Calculated properties

With r²SCAN, we obtain for the (100) surface of Ga4AlAs5 (I-4) (13.5 Å film) (remark: doubtful: it includes the strain energy of another functional's geometry) a surface energy of 1.2 J m⁻². With rSCAN, we obtain for AlInO<sub>2</sub> (I4mm) a volume of 15 Å³ per atom. With vdW-DF2, we obtain for Sr on the Ca site (Sr<sub>Ca</sub>) (6-fold site) in Ca<sub>5</sub>Ir<sub>3</sub>O<sub>12</sub> (P-62m) (1 in 10) (remark: doubtful: it includes the strain energy of another functional's geometry) a substitutional energy of 0.2 eV. Calculations on Al on the Zn site (Al<sub>Zn</sub>) (site 3 of 3) in CdHg<sub>4</sub>Zn<sub>3</sub>S<sub>8</sub> (P3m1) (1 in 9) with r²SCAN yield a substitutional energy of 0.1 eV. With r²SCAN, we obtain for Fe on the Ti site (Fe<sub>Ti</sub>) (site 2 of 2) in Zr<sub>4</sub>Ti<sub>3</sub>N<sub>7</sub> (P-1) (1 in 6) a density of electronic states g(E) within roughly 0.4 eV on either side of the Fermi level of 0.367 states/eV per atom, a spin polarization ratio near the Fermi energy of -10.58 %, a total spin moment m<sub>s</sub> of the cell of 3.215 Bohr magnetons and a maximum spin magnetic moment on a single atom of 3.318 Bohr magnetons. With vdW-DF-cx, we obtain for the (010) surface plane of CaLa<sub>2</sub>Zn (Immm) (10.8 Å film) a density of electronic states g(E) within roughly 0.2 eV on either side of the Fermi level of 1.142 states/eV per atom. With r²SCAN, we obtain for Fe<sub>2</sub>Pt<sub>3</sub> (Fdd2) a formation energy per atom of -0.2 eV atom⁻¹. Calculations on the (001) surface plane of Ti<sub>4</sub>In<sub>2</sub>C (I4<sub>1</sub>/amd) (19.1 Å film) with r²SCAN yield a surface energy of 1.2 J m⁻².